## Ag2Au3In2 in C2/m, No. 12, (001) slab, d_slab = 13.2 Å
SOGGA results
remark: doubtful: it includes the strain energy of another functional's geometry
surface energy γ: 0.99 J m-2

## Cu4La2MgSi3 in P-4m2, No. 115, Hg replacing Mg (Hg_Mg), substituted fraction x = 1/4
DFT-LDA results
remark: doubtful: it includes the strain energy of another functional's geometry
ΔE_sub: 0.00 eV

## Ge2NiPtSi2Zr4 in Cm, No. 8
r2SCAN meta-GGA results
v_t (polycrystal): 3.205 km s⁻¹
elastic Debye temperature θ_D: 414.0 K

## HfN6Nb3Ta2 in P-6m2, No. 187, Zr replacing Ta (Zr_Ta), substituted fraction x = 1/8
N12 results
density of states within about 0.4 eV of the Fermi energy: 0.252 states/eV per atom

## rocksalt gallium nitride in Fm-3m, No. 225, Ta replacing Ga (Ta_Ga), substituted fraction x = 1/27
r2SCAN meta-GGA results
unit cell dimension a: 4.250 Å
⟨d_NN⟩ (dopant site, 6-fold coordination): 2.114 Å
change in average atomic volume: 2.341 %

## Ga4IrPd3Y2 in P-4m2, No. 115, Si replacing Ga (Si_Ga) (site 2 of 3), substituted fraction x = 1/12
DFT (PBEsol) results
remark: doubtful: it relaxed to a cell whose proportions differ from the given one's by over 8%
density of states within about 0.4 eV of the Fermi energy: 0.533 states/eV per atom

## Mo3Ta2V in P4/mmm, No. 123
HISS+SOC results
computed VBM–CBM gap: 0.00 eV

## β-mercury, neutral interstitial H (H_i), cell size N_atoms = 32
HSE12s results
remark: doubtful
density of states within about 0.4 eV of the Fermi energy: 0.205 states/eV per atom

## Al2InN4Sc in P3m1, No. 156, (11-20) slab, d_slab = 8.3 Å
DFT (PBEsol) results
EA: 3.33 eV

## Ir2SbSnSr in P4/nmm, No. 129
r2SCAN meta-GGA results
E_form: -0.57 eV per atom

## Sb3ScSe4Te2 in Pm, No. 6
HSE06+D3 results
average interlayer distance d: 9.877 Å

## strontium peroxide in Immm, No. 71
HSE06 hybrid DFT results
unit cell dimension a: 4.201 Å
b-axis length: 4.444 Å
unit-cell parameter c: 4.893 Å
density: 4.349 g/cm^3
mean nearest-neighbour distance: 1.832 Å
minimum distance between any two atoms: 1.471 Å
expt.: SrO2 (tetragonal, I4/mmm): density = 4.78 g/cm³ (298 K)

## As3Cd3PbSb3Sn2 in Cm, No. 8
DFT (PBEsol) results
mean atomic volume: 31.3 Å^3/atom

## Nb2Si6W in C222, No. 21, Al replacing Si (Al_Si) (next to 2 Nb, 9 Si and 3 W), 16.7% Al doping
r2SCAN meta-GGA results
unit cell dimension a: 4.757 Å
b-axis length: 8.284 Å
unit-cell parameter c: 6.586 Å
⟨d_NN⟩ (dopant site, 14-fold coordination): 2.842 Å
change in average atomic volume: 2.088 %

## RhPdCuAl in F-43m, neutral Cu-on-Rh antisite, 32-atom cell
N12 results
density of states within about 0.4 eV of the Fermi energy: 0.265 states/eV per atom

## CaLa2Pd, (100)-oriented slab, thickness: approx. 11 Å, indexing: ordered cell, substitution: Ba for outermost Ca
HSE12s results
computed VBM–CBM gap: 0.00 eV